We ran transition-state theory on ωB97M-V on the gas-phase reaction HfCl3(OiPr) → HfHCl3 + Me2CO (remark: not checked against measurements; the saddle lies below the separated products) and found that its log10 of the high-pressure rate constant in s⁻¹ (400 °C) is -1.7.